Crystal & Symmetry & System & Theory & Remark & Ionization potential [eV] \\
\hline
HgRbF2Br & P21/m, #11 & (010)-oriented surface, 9.7 Å thin film & DFT (PBEsol) & - & 6.28 \\
Zr3S2Se4 & - & freestanding sheet & vdW-DF-cx & - & 5.74 \\
BaSiF6 & R-3m, #166 & (11-20)-oriented surface, 14.4 Å thin film & HSEsol+SOC & - & 10.39 \\
LaAt3 & Cmcm, #63 & freestanding sheet, 2 layers thick & GAM & - & 5.27 \\
KLiS & P63/mmc & (11-20) surface, 10.4 Å film & BEEF-vdW & - & 4.50 \\
ZnNi4O5 & - & (001) surface slab, ~7 Å slab cut parallel to {110} of the cubic parent structure, with Co occupying the outermost Ni sites & r2SCAN meta-GGA & doubtful & 3.81 \\
AgLuTe2 & P-421m, #113 & (100)-oriented surface, 13.7 Å thin film & HISS & - & 6.16 \\
MgCdS2 & Pna21 & (100) surface, 3.5 Å film & SCAN & - & 6.37 \\
Pb2CGe & R3m, #160 & (11-20)-oriented surface, 8.1 Å thin film & r2SCAN meta-GGA & doubtful: the cells may differ in a second way, such as a distortion that only some of them made, so their differences needn't come from the stated change & 3.89 \\
In2CdCu2Se5 & Cm, #8 & (010)-oriented surface, 6.2 Å thin film & N12 & - & 4.38 \\
Sr4BiTe2Br & I4/mmm & (100) surface, 9.9 Å film & AM05 & - & 3.12 \\
GeTe & P3m1, #156 & freestanding sheet, 1-layer & r2SCAN+rVV10 & doubtful & 5.54 \\
AlCsSe2 & Ama2, #40 & (110)-oriented surface, 11.0 Å thin film & HSE06 hybrid DFT & doubtful: the cells may differ in a second way, such as a distortion that only some of them made, so their differences needn't come from the stated change & 5.72 \\
PdRb2SSe & Imm2, #44 & (100)-oriented surface, 3.7 Å thin film & r2SCAN+rVV10 & - & 3.68 \\
WMoS4 & Cmm2 & sheet, 2 layers & rVV10 & - & 5.56 \\
TlF & - & (010) surface slab, thickness t ≈ 9 Å & rVV10 & - & 5.63 \\